crystal & system & method & remark & result \\
\hline
hydrolytic cleavage of the silicon–oxygen bond of the SiO$_2$ model compound Si(OSiH$_3$)(OH)F-OSiH$_3$ facilitated by aqueous H$_3$PO$_4$ & 3 further explicit waters, etchant at 1 mol/L, associative path & ωB97M-V/C-PCM//B3LYP-D4 & this method missed its lab check & Gibbs energy ΔG at 25 °C of the third intermediate (an adduct) referenced to infinitely separated reactants 55.0 kJ/mol \\
reaction SiF$_3$-SiH$_2$OH + HF$_2$⁻ (Si-Si cleavage, aqueous, Si cluster model) & 3 further explicit waters, etchant at 1 mol/L, associative path & DLPNO-CCSD(T)/CBS//B3LYP-D4 plus ωB97M-V/SMD solvation & this method missed its lab check & Gibbs free energy of intermediate 3 (bond cleaved, new group on the central atom) relative to the separated reactants at 25 °C 19.5 kJ/mol; free energy ΔG at 25 °C of transition state 4 (formation of the Si-O bond) relative to the free reactants 31.4 kJ/mol; Gibbs free energy of INT4 relative to the separated reactants (bond broken, new group on the centre) at 25 °C 11.2 kJ/mol; Gibbs free energy of the fifth transition state (3 H transfers) relative to the separated reactants at 25 °C 33.3 kJ/mol; Gibbs energy ΔG of the post-reactive complex relative to the reactants at infinite separation (25 °C) -174.9 kJ/mol \\
the aqueous cleavage of the Si-N bond of SiF3-NHSi(NH2)3 (a cluster model of silicon nitride) by F⁻ & 3 further explicit waters, etchant at 1 mol/L, associative path & r2SCAN-D4/SMD//B3LYP-D4 & this method missed its lab check & Gibbs energy ΔG at 25 °C of the third intermediate (an adduct) referenced to infinitely separated reactants -5.4 kJ/mol; ΔG$_{TS4}$ relative to the sum of the isolated reactants (H transfer, T = 25 °C) -0.2 kJ/mol; Gibbs free energy change from the separated reactants to the fourth intermediate (an adduct) at 25 °C -55.2 kJ/mol; Gibbs energy change from the separated reactants to the fifth transition state (Si–N bond rupture) at 25 °C -30.5 kJ/mol; Gibbs energy ΔG of the post-reactive complex relative to the reactants at infinite separation (25 °C) -56.8 kJ/mol \\
aqueous-phase Si–O bond scission in the SiO$_2$ cluster model Si(OH)F$_2$-OSi(OH)$_3$ by HO$_2$⁻ without O–O cleavage in the anion & 3 further explicit waters, etchant at 1 mol/L, associative path & ωB97M-V/SMD//B3LYP-D4 & this method missed its lab check & Gibbs energy ΔG at 25 °C of the third intermediate (an adduct) referenced to infinitely separated reactants 2.3 kJ/mol; Gibbs energy ΔG of the post-reactive complex relative to the reactants at infinite separation (25 °C) -42.3 kJ/mol \\
Si–N bond-breaking reaction of Si(NHSiH$_3$)F$_2$-NHSiH$_3$ (a cluster representing silicon nitride) with F⁻ and NH$_4$⁺ in water & 3 further explicit waters, etchant at 1 mol/L, its parts already together, associative path & ωB97M-V/C-PCM//B3LYP-D4 & this method missed its lab check & Gibbs energy ΔG at 25 °C of the third intermediate (an adduct) referenced to infinitely separated reactants 22.5 kJ/mol; Gibbs free energy of the fourth transition state (Si-N bond cleavage) relative to the separated reactants at 25 °C 33.5 kJ/mol; Gibbs energy ΔG of the post-reactive complex relative to the reactants at infinite separation (25 °C) -39.6 kJ/mol \\